DFT results

A neutral In-on-As antisite (site 2 of 4) in In2AlPAs2 [P3m1] (48-atom cell) was studied in LDA, where its largest on-site spin moment equals 0.000 μB.

Within r2SCAN, the (11-20) surface of In2TeSe [R-3m] (8.5 Å film) is found to have an average nearest-neighbor distance of 2.869 Å, a distance between the top and bottom atomic planes of the slab of 6.640 Å and a smallest interatomic separation of 2.739 Å.

Within rVV10, a neutral Sn vacancy defect (site 1 of 3) in PbSn<sub>3</sub>S<sub>4</sub> [Pm, No. 6] (vs. pure elements, 32 atoms/cell) is found to have a defect formation energy of 2.25 eV.

A neutral Sn interstitial in ordered Sn<sub>0.5</sub>Ge<sub>0.25</sub>Si<sub>0.25</sub> [Pm, No. 6] (vs. pure elements, 24 atoms/cell) was studied in optPBE-vdW (remark: doubtful: it includes the strain energy of another functional's geometry), where its defect formation energy equals 2.26 eV.

Zr at the Mg position in antifluorite magnesium silicide (6.25% Zr doping) was studied in WC (remark: doubtful: the moment doesn't fit the electron count, so bands are partly filled on this k-mesh), where its total spin moment m<sub>s</sub> of the cell equals 1.482 μB and its largest on-site spin moment equals 0.366 μB.

The (100) surface plane of Ba<sub>2</sub>MgB<sub>2</sub>S<sub>6</sub> [C2/m, No. 12] (thickness t = 5.0 Å) was studied in HISS+SOC (remark: doubtful: it includes the strain energy of another functional's geometry), where its E<sub>surf</sub> equals 0.48 J m-2.

Within r2SCAN, the (100) surface plane of neptunium [P4/nmm, No. 129] (thickness t = 9.1 Å) is found to have a work function φ of 3.54 eV.

Within r2SCAN, a S-for-O substitution in Ba2TiMoO6 [#139] (1 out of 18) is found to have a unit cell dimension a of 5.795 Å, a lattice parameter c of 8.037 Å, a mean distance between the dopant and its 2 nearest neighbours of 2.246 Å and a volume change per atom of 3.996 %.

Within PBEsol, the neutral B interstitial in Ag<sub>9</sub>Cu [Pmmm, No. 47] (40-atom simulation cell) is found to have an electronic density of states near the Fermi level (within about 0.4 eV) of 0.268 states/eV per atom.

Within r2SCAN+D3(BJ), the (100) surface plane of CaRh<sub>2</sub>GeP [I4mm, No. 107] (thickness t = 8.0 Å) is found to have an electronic density of states near the Fermi level (within about 0.2 eV) of 0.578 states/eV per atom.

Hf<sub>4</sub>In<sub>2</sub>BN [P-3m1, No. 164] was studied in optB88-vdW, where its electronic density of states near the Fermi level (within about 0.2 eV) equals 0.367 states/eV per atom.

Pb at the Sb position (next to 1 Au, 2 Pd and 1 Sb) in Pd<sub>3</sub>AuSb<sub>8</sub> [R-3, No. 148] (substituted fraction x = 1/16) was studied in r2SCAN+rVV10+SOC, where its electronic density of states near the Fermi level (within about 0.4 eV) equals 0.331 states/eV per atom.

Sc<sub>5</sub>As<sub>4</sub>Se [I4/m, No. 87] was studied in PBEsol, where its lowest Γ-point phonon frequency excluding acoustic modes (imaginary reported as negative) equals 107.2 1/cm.

Within PBEsol, the (100) surface plane of Cd<sub>6</sub>S<sub>5</sub>Te [C2, No. 5] (thickness t = 12.6 Å) is found to have an E<sub>vac</sub> − E<sub>CBM</sub> of 4.44 eV.

The (11-20) surface plane of ZnAlSbTe [R3m, No. 160] (thickness t = 8.7 Å) was studied in WC, where its E<sub>vac</sub> − E<sub>CBM</sub> equals 3.82 eV.

Cd at the Si position in Mn5Si3-type Y<sub>5</sub>Si<sub>3</sub> (8.33% Cd doping) was studied in r2SCAN, where its unit cell dimension a equals 8.487 Å, its lattice parameter c equals 6.434 Å, its mean distance between the dopant and its 11 nearest neighbours equals 3.261 Å and its volume change per atom equals 1.399 %.

The (100) surface plane of CaTi<sub>2</sub>WO<sub>8</sub> [C2/m, No. 12] (thickness t = 7.0 Å) was studied in HISS, where its ionization potential (IP) equals 8.95 eV.

Cu substituting for Au (next to 12 Au) in NiAu3 [P4/mmm] (1 in 24) was studied in PBEsol, where its electronic density of states near the Fermi level (within about 0.4 eV) equals 0.906 states/eV per atom.

A neutral H interstitial in NaGeP [P63mc] (24-atom cell, from the pure elements) was studied in PBEsol, where its defect formation energy equals 0.70 eV.

Within AM05, NaCdSb [P4/nmm, No. 129] is found to have a computed E<sub>LUMO</sub> − E<sub>HOMO</sub> of 0.132 eV.

A two-dimensional (2D) nanosheet of NbS<sub>2</sub>H [R3m, No. 160] (4 monolayers) was studied in HSE06+D3, where its computed minimum vertical band gap equals 2.856 eV.

The (11-20) surface plane of ordered Sn<sub>0.2</sub>Ge<sub>0.8</sub>Se<sub>0.4</sub>Te<sub>0.6</sub> [R3m, No. 160] (thickness t = 6.2 Å) was studied in MS-PBEl (remark: doubtful: the cell's symmetry or starting geometry may have kept it from a lower structure), where its E<sub>vac</sub> − E<sub>CBM</sub> equals 4.19 eV.

The (110) surface of Tl2Pd3Se4 [Fmmm] (10.8 Å film) was studied in LAK, where its ionization potential (IP) equals 5.01 eV.

Li at the Ru position in Ru<sub>2</sub>Al<sub>3</sub> [I4/mmm, No. 139] (substituted fraction x = 1/18) was studied in r2SCAN+SOC, where its electronic density of states near the Fermi level (within about 0.4 eV) equals 0.274 states/eV per atom.

Within MVS, a neutral S-on-Te antisite in Pb4S2SeTe [C2] (32-atom cell) is found to have a computed width of the largest electronic gap close to E<sub>F</sub> of 0.830 eV and a computed E<sub>LUMO</sub> − E<sub>HOMO</sub> of 0.830 eV.

Within r2SCAN+SOC, the (100) surface of BaNiGe [Pnma] (11.7 Å film) is found to have a computed energy band gap of 0.00 eV.

Mg at the Tl position in TlGeI<sub>3</sub> [Pnma, No. 62] (substituted fraction x = 1/8) was studied in r2SCAN, where its unit cell dimension a equals 10.29 Å, its b lattice parameter equals 4.535 Å, its lattice parameter c equals 16.41 Å and its volume change per atom equals 1.931 %.

Within HSE06, TiHfZr<sub>7</sub> [P-6m2, No. 187] is found to have a computed energy band gap of 0.00 eV.

Within r2SCAN, a neutral Ga antisite on the Zn site in ZnGaNO [Pmc2<sub>1</sub>, No. 26] (32-atom simulation cell) is found to have an average displacement of first-nearest-neighbor atoms away from the defect site of -0.088 Å and a greatest distance moved by any host atom of 0.098 Å.

Ta at the Nb position in ZrNb<sub>2</sub>P [Cmcm, No. 63] (substituted fraction x = 1/12) was studied in r2SCAN, where its unit cell dimension a equals 3.537 Å, its b lattice parameter equals 9.975 Å, its lattice parameter c equals 8.017 Å, its mean distance between the dopant and its 11 nearest neighbours equals 2.915 Å and its volume change per atom equals -0.112 %.

Within HSE06, Nb<sub>2</sub>TiVO<sub>8</sub> [Cmmm, No. 65] is found to have an electronic density of states near the Fermi level (within about 0.4 eV) of 0.184 states/eV per atom, a spin polarization P close to the Fermi level of 63.89 % and a largest on-site spin moment of 1.726 μB.

Within CHGNet 0.3.0 (machine-learned potential), Ir<sub>3</sub>Cu<sub>2</sub> [R-3m, No. 166] is found to have an atomic volume of 13.8 Å³ per atom.